Sc2SeTe [R3m, no. 160] | r²SCAN | resistivity times mean free path, ρλ (in the basal plane) 22.88 10⁻¹⁶ Ω m² | resistivity times mean free path, ρλ (along c) 35.71 10⁻¹⁶ Ω m²
TaTiC2 [P4/mmm, no. 123] | r²SCAN | resistivity times mean free path, ρλ (in the basal plane) 9.542 10⁻¹⁶ Ω m² | resistivity times mean free path, ρλ (along c) 9.487 10⁻¹⁶ Ω m²